First-principles data

NaGeCl3 (R3c), +2.25% biaxial strain in the (0001) plane, other dimensions held
functional: DD-r2SCANH
calculated minimum vertical band gap: 6.944 eV